DFT results

bare a-InGaZnO$_4$ surface, Ga atom (bonded to 3 Cl, and to 2 O of the surface) of intact adsorbed GaCl3, coverage 0.86 per nm² by PBEsol ΔSCF on r2SCAN+rVV10 geometries (remark: its lab check passed, but had no case like this; one small patch, and a learned potential made the glass; partly dissociated, with a bond stretched by over 18%) => core-level Ga 2p3/2 binding-energy shift (relative to the substrate's own line) 0.98 eV